Computed values

Re (P63/mmc), cleavage on the (11-20) plane, cut between atomic planes 1.38 Å apart by r2SCAN (remark: in r2SCAN the structure is unstable, or nearly so, even before it's strained) -> rigid decohesion energy at an opening of 0.15 Å 0.208 J/m², rigid decohesion energy at an opening of 0.3 Å 0.688 J/m², rigid decohesion energy at an opening of 0.45 Å 1.303 J/m², rigid decohesion energy at an opening of 0.6 Å 1.972 J/m², rigid decohesion energy at an opening of 0.8 Å 2.844 J/m², rigid decohesion energy at an opening of 1.05 Å 3.799 J/m²
beta-silicon nitride, C dopant on a N site next to H in an interstitial position, nitrogen site having 3 silicon neighbours, mean distance 1.74 Å, excess of spin-up over spin-down worth 1 μB at charge -1 and 0 μB at charge -2, charge -2 relaxed to a metastable form by r²SCAN + one-dimensional multiphonon theory with HSE06 coupling (remark: one charge is never the lowest (negative U); the pair isn't bound at some charges; such values missed their lab check badly, and real capture can be far faster) -> electron-capture cross section of the -1 charge state at 300 K, direct multiphonon process 6.4e-23 cm²
3C-SiC (space group F-43m) doped with 1.5×10²¹ cm⁻³ Ti occupying 3.12% of the C sites, periodic impurity array (q = 0), undoped r2SCAN latt. params., site sym. 3m, w/o SOC by HSE06 on r²SCAN geometries (remark: not checked against measurements) -> number of free charge carriers in the host bands per impurity atom 0.00, calculated host Eg without dopants 2.223 eV, energy separation of filled and empty bands in the doped crystal at the calculated k-points 0.541 eV
monolayer MoS₂ containing F_S substitutional defects at 2.9 nm⁻², recoil ejection of MoF from the surface, MoF (bridging ligands included) given a 11.29 eV kick normal to and out of the surface, 3 Mo-S, 2 Mo-F and 1 F-Mo bonds to the surface, Mo lying 1.51 Å below the top atom, 1.40 nm² lateral cell, 0 K, one MD run, desorbing fragment = kicked atoms with retained ligands, minus any that broke loose by r²SCAN molecular dynamics -> greatest force pulling the departing fragment back 9.92 eV/Å, upward displacement of the departing fragment at the peak retarding force 0.56 Å
amorphous InGaZnO₄ (a-InGaZnO₄), metal with a share of the trapped electrons at an O vacancy holding one H (charge -1; with two electrons trapped on metals) by LAK ΔSCF on r²SCAN geometries (remark: not checked against measurements; a learned potential made the glass; without the cell's charged background, about 0.2 eV higher per unit of positive charge; some sites may ionize in a larger cell; some sites include a lasting rearrangement of the glass; most sites are probably less stable than at charge +1) -> mean Zn 2p core-level binding-energy shift over 27 Zn sites (relative to the Zn mean in the defect-free film) -0.12 eV, Zn 2p XPS binding-energy shift from the element's average in the defect-free film (lowest of 27 sites occupied by Zn) -0.65 eV, Zn 2p core-level shift (CLS) from the mean Zn 2p BE of the defect-free film, maximum across the 27 sites that are Zn 0.50 eV, Zn 2p core-level binding energy shift relative to the Zn average in the defect-free film, averaged over the 5 sites bonded to 2 O and 1 H 0.17 eV, average Zn 2p binding energy shift of the 15 Zn atoms coordinated by 3 O, with respect to the Zn average in the defect-free film -0.21 eV, average Zn 2p binding energy shift of the 5 Zn atoms coordinated by 4 O, with respect to the Zn average in the defect-free film -0.33 eV
fluorinated m-ZrO₂(-111) with 18.0 F/nm², top Zr atom (originally bonded to 6 F; already out on the surface, 6.4 Å from its lattice site) carrying 2 I (the surface has 2 F fewer), reconstructed surface, 1.33 nm² cell by r²SCAN+rVV10 (remark: a state may be metastable; the surface has many rebuilt forms, and lower ones may exist; the surface is metastable, as it has a lower form) -> QTAIM charge of the Zr atom 2.49 e, combined Bader charge of the ligands -1.03 e, Zr atom outward displacement 0.01 Å, shortest bond length between the Zr atom and the surface 2.19 Å, CN of Zr to the surface (remaining bonds, excluding ligands) 3
amorphous InGaZnO_x (In/Ga/Zn molar ratio 3/2/1), O atom (of those within 4 Å) whose 1s level changes most at an O vacancy holding one H (charge +1) by LAK ΔSCF on r²SCAN geometries (remark: not checked against measurements; a learned potential made the glass; without the cell's charged background, about 0.2 eV higher per unit of positive charge; some sites include a lasting rearrangement of the glass) -> avg. ΔBE(O 1s) (25 sites, vs. mean O BE of the defect-free film) 0.47 eV, O 1s core-level binding energy shift relative to the O average in the defect-free film (minimum over 25 sites) -0.83 eV, O 1s chemical shift with respect to the average O 1s binding energy in the defect-free film, highest of 25 sites 1.57 eV, average O 1s binding energy shift of the 3 O atoms coordinated by 3 Ga, with respect to the O average in the defect-free film 0.92 eV, O 1s core-level binding energy shift relative to the O average in the defect-free film, averaged over the 4 sites bonded to 2 In and 2 Ga 0.86 eV, O 1s core-level binding energy shift relative to the O average in the defect-free film, averaged over the 5 sites bonded to 3 In and 1 Ga 0.31 eV
Zn₂SnO₄ (P₄₁₂₂):Cl_O 3.12%, 1.5×10²¹ cm⁻³, ordered neutral dopant array, site next to 3 zinc and 1 tin atoms, undoped r2SCAN cell, site symmetry 1, no spin-orbit coupling by r2SCAN (remark: not checked against measurements) -> zone-folding-corrected Fermi velocity ratio vF(doped)/vF(undoped band) 0.98, spectral weight of the band crossing EF after unfolding 96 %, Cl band character at EF 2.0 %, host band weight on the substitution site before doping (at the Fermi surface) 1.7 %